First-principles data

InSbTe2 (R3m), (11-20) surface, 10.7 Å film / WC / electron affinity 4.03 eV